Calculated properties

Q: What does r2SCAN+rVV10 give for a surface Si atom (bonded to H and 2 Si, and to C of the adsorbate; 1.4 Å below the adsorbate-free surface's top heavy atom) beside reacted 3-hexyne (inserted into a surface Si-Si bond) on (OH + H)/Si(100)-(2×1) (one pair per dimer, all OH on one side of the row) (areal coverage of 0.85 per square nanometer) (remark: other products may be lower)?
A: The r(Si-H) is 1.49 Å, the d_Si-Si is 2.35 Å and the d(Si–C_ads) is 1.89 Å.